With r2SCAN+rVV10, we obtain for the etch step (*NH)2(*O)SiF + HF(g) → (*NH)2SiF2 + *OH (HF breaking the Si-O back bond; NH in place of two of the site's O neighbours) on (101)-oriented α-cristobalite SiO2 with 4.9 single surface silanol groups per square nanometer (1.63 nm² cell) (remark: charges from the smooth valence density) a total Bader charge of the gas-derived atoms at the transition state of -0.11 e and a total Bader charge of the gas-derived atoms in the adsorbed product state of -0.17 e.